Compound & System & Theory & Remark & Result \\
\hline
bare monoclinic HfO2(-111) & C atom (bonded to 3 H and C; 2.2 Å above the adsorbate-free surface's top heavy atom; one of 2 alike) of intact adsorbed GaEt3, coverage 0.76 per nm² & r2SCAN ΔSCF on r2SCAN+rVV10 geometries & its lab check passed, but had no case like this & E$_B$(C 1s) (adsorbate-free surface E$_{vac}$ = 0, calibrated to one experimental line) 289.28 eV \\
dried amorphous SiO$_2$ substrate with exposed, strained silicon sites and 1.4 × 10¹⁴ free OH groups per cm² & C atom (in C3H5O2; bonded to 3 H and C) of reacted EtCOOH (split into C3H5O2 (on Si) and H (on O)), coverage 0.69 × 10¹⁴ cm⁻² & r2SCAN ΔSCF on r2SCAN+rVV10 geometries & its lab check passed, but had no case like this; one small patch, and a learned potential made the glass; the surface is metastable, as it has a lower form; other products may be lower & E$_B$(C 1s) (adsorbate-free surface E$_{vac}$ = 0, calibrated to one experimental line) 291.19 eV \\
gaseous tris(isopropylcyclopentadienyl)lanthanum (La(iPrCp)3) & C atom (bonded to H, 2 C and La; C-C 1.41 Å, C-La 2.85 Å; one of 6 alike), molecule in isolation & PBEsol ΔSCF on r2SCAN+rVV10 geometries & its lab check passed, but lacked some of these elements & C 1s core ionization energy (vacuum-level reference, calibrated using one measured peak) 289.29 eV; carbon 1s core-electron binding energy shift (ΔCEBE) from C bonded to 4 H in gaseous CH$_4$ -1.55 eV \\
Mo(110) with one threefold-site O atom per two top-layer Mo atoms (2×1 periodicity) & C atom (bonded to O and Ru, and to 2 Mo of the surface) of intact adsorbed tricarbonyl(1,3-cyclohexadiene)ruthenium, coverage 0.89 × 10¹⁴ cm⁻² & RPBE ΔSCF on r2SCAN+rVV10 geometries & its lab check passed, but had no case like this; at best metastable, as a reacted form is lower & C 1s core-electron binding energy (CEBE) from E$_F$ on a scale anchored to one measured line 285.32 eV \\
clean α-Al$_2$O$_3$(0001) & C atom (bonded to 2 H, C and Ga; one of 2 alike) of intact adsorbed GaEt3, coverage 0.73 × 10¹⁴ cm⁻² & r2SCAN ΔSCF on r2SCAN+rVV10 geometries & its lab check passed, but had no case like this; at best metastable, as a reacted form is lower & E$_B$(C 1s) (adsorbate-free surface E$_{vac}$ = 0, calibrated to one experimental line) 289.21 eV \\
TiN(111) with a complete O monolayer at the would-be N positions and 1/3 ML of H bound to O & C atom (in C4H8O; bonded to 3 H and C) of reacted butanal (turned into C4H9O2 (with OH from the slab, on Ti)), coverage 1.08 × 10¹⁴ cm⁻² & r2SCAN ΔSCF on r2SCAN+rVV10 geometries & its lab check passed, but had no case like this; an idealized termination; other products may be lower; the hole is probably overscreened in this small cell & C 1s core-electron binding energy (CEBE) from E$_F$ on a scale anchored to one measured line 285.62 eV \\
gaseous aniline & C atom (bonded to H and 2 C; C-C 1.39 to 1.40 Å; one of 2 alike), molecule in isolation & RPBE ΔSCF on r2SCAN+rVV10 geometries & - & C 1s core ionization energy (vacuum-level reference, calibrated using one measured peak) 289.78 eV; carbon 1s core-electron binding energy shift (ΔCEBE) from C bonded to 4 H in gaseous CH$_4$ -1.07 eV \\
bare RuAl(110) & C atom (in C10H9Co2O4; bonded to O and Co, and to 2 Ru and Al of the surface) of reacted dicobalt hexacarbonyl tert-butylacetylene (split into C10H9Co2O4 (on Al and Ru), 2 × CO (on Ru) and H (on Ru)), coverage 1.00 per nm² & PBEsol ΔSCF on r2SCAN+rVV10 geometries & its lab check passed, but had no case like this; other products may be lower & C 1s core-electron binding energy (CEBE) from E$_F$ on a scale anchored to one measured line 285.60 eV \\